HSE06 hybrid DFT run on RbLiCuAs (P21/m, No. 11) finished: energy of formation = -0.50 eV per atom